Calculated properties

Task: estimate the rev-vdW-DF2 result for the band of the C-C stretch of CH bonded to two C and Ru (the lower in wavenumber of 2 such; one mode per cell) at the reacting site after the step RuCp2 → Ru(C5H5)* + C5H5* on clean Ta(110) surface (in-plane cell area of 1.2 nm²) (remark: such values missed their lab check in r2SCAN+rVV10; the product may have lower forms).
Answer: harmonic vibrational frequency 1105 cm-1

Task: estimate the rev-vdW-DF2//r2SCAN+rVV10 result for the reaction Co* + 2 Cl* + HBr(g) → CoClBr(g) + HCl(g) at the added Co atom (originally bonded to 4 Cl) on CoCl2(10-14) with one added CoCl2 unit (1.49 nm² cell) (remark: r2SCAN+rVV10 missed its lab check on which materials etch).
Answer: overall reaction energy per removed atom 1.13 eV

Task: estimate the r2SCAN result for P trapped at a vacancy of N in TaN [P-6m2] (P next to 6 Ta and 8 N).
Answer: minimum P-Ta distance 2.33 Å, minimum P-N distance 2.93 Å and P offset from the closest perfect-lattice N position (a vacancy) 0.00 Å

Task: estimate the DD-PBE0 on HSE06 geometries result for a zirconium substitutional on aluminum adjacent to a carbon substitutional on aluminum in corundum (aluminum(III) oxide) (charge +1, spin 1/2, about C3 symmetry, nucleus: Zr with 6 O at 2.00 to 2.10 Å, part of the defect, 3.07 Å from the atom with the most spin) (remark: this charge is never the stable one; the isotropic part lacks core polarization).
Answer: ⁹¹Zr dipolar hyperfine term T (A∥ = a<sub>iso</sub> + 2T) -0.39 MHz

Q: What does r2SCAN give for zinc interstitial migration in iridium(IV) oxide [P4<sub>2</sub>/mnm] (remark: a structure wasn't relaxed in its final electronic state)?
A: The q<sub>Bader</sub>(Zn) at the transition state is 1.29 e, the transition-state zinc magnetic moment is 0 μB, the relaxation volume at the saddle point is 11.0 Å3, the minimum Zn-O distance at the transition state is 1.88 Å and the minimum Zn-Ir distance at the transition state is 2.41 Å.

Q: What does transition-state theory on HSE06//r2SCAN+rVV10 with r2SCAN+rVV10's prefactor give for Ge_1 on monolayer MoTe<sub>2</sub> (remark: the same calculation in r2SCAN+rVV10 missed its lab check on barriers; functionals disagree on its spin)?
A: The jump rate per path along the easiest diffusion direction at 25 °C is 4.7e+09 s⁻¹ and the jump rate per path along the easiest diffusion direction at 100 °C is 1.1e+10 s⁻¹.

Task: estimate the r2SCAN+rVV10 result for a single V adatom on Cu(100) (remark: this method missed its lab check on metal adatoms).
Answer: adsorption energy relative to the free atom (negative = bound) -3.099 eV

Task: estimate the r2SCAN result for a Si dangling bond with O_3 back-bonding and an added Br, near the SiO<sub>2</sub>-on-Si(110) interface (depth in a-SiO<sub>2</sub> = 4.3 Å, relative to interface 2) (remark: one site in one model; shallow levels aren't counted; a lower structure may be missing).
Answer: q for all E<sub>F</sub> within the Si band gap 0.00 e

Task: estimate the RPBE//rev-vdW-DF2 result for the reaction NiCl2* + SiCl3* → NiCl* + SiCl4* on Ni/Si-terminated NiSi(010) (axes b < a < c).
Answer: ΔE‡ from the separately adsorbed reactants 0.73 eV

Task: estimate the r2SCAN-D4/SMD//B3LYP-D4 result for the aqueous-phase hydrolysis of the Ti-O linkage by H<sub>3</sub>O⁺ in the Ti(OH)<sub>3</sub>-OTi(OH)<sub>3</sub> cluster representing TiO<sub>2</sub> (no additional explicit waters, 1 M etchant, hydrolysis path) (remark: this method missed its lab check; the metal has fewer neighbors than in many solids, so may react far more easily than its film; the metal may hold too few waters; with so few waters the barrier may be far off; ωB97M-V's barriers on metals are below measured ones; forms with a further bridge, which can be much lower, were left out).
Answer: overall free-energy barrier ΔG‡ (25 °C, largest climb from the reactants or any earlier minimum) 52.7 kJ/mol and log10 of the reaction rate per bond in 1/s from the Eyring equation at 25 °C with 1 M etchant 3.6

Task: estimate the r2SCAN result for a Ga atom (neighbours O at 1.87, 1.88, 1.94 and 2.08 Å; H at 1.71 Å; nearest metal Zn at 2.90 Å; 1.71 Å from the defect) at an O vacancy holding one H (charge -1; as H on metal; the missing O was bonded to 1 In and 2 Ga; nearest metals In at 1.8 Å, Ga at 1.8 Å, Ga at 2.4 Å, Zn at 2.8 Å and In at 2.9 Å) in amorphous In-Ga-Zn oxide (In:Ga:Zn = 2:3:1) (remark: not checked against measurements; a learned potential made the glass; metals trap two of the electrons, and in HSE06 such forms are almost never as stable as charge +1; without the cell's charged background, about 0.2 eV higher per unit of positive charge; with the core hole its sign may differ).
Answer: ΔE<sub>B</sub>(Ga 1s, initial state) with respect to the pristine-film Ga average -0.11 eV and initial-state Ga 1s core-level shift (CLS) from the same atom's binding energy in the pristine structure -0.23 eV

Q: What does HSE06 give for a palladium interstitial defect in ferroelectric lithium metaniobate (remark: a lower state may be missing; less sure for a partly filled d or f shell; a charge may not be stable; the host's gap is unsure; the guest may have taken a host atom's site; this method missed its lab check)?
A: The charge-state transition level (+/0) referenced to the VBM is 3.67 eV and the charge-state transition level (+/0) under the CBM is 1.46 eV.